Within DD-RSH-CAM, a lithium atom occupying a lead lattice site (LiPb) in rocksalt PbSe (#225) is found to have a minimum Li–Se interatomic distance in charge state -1 of 2.93 Å and a magnitude of the Li displacement from its lattice site for defect charge -1 of 0.05 Å.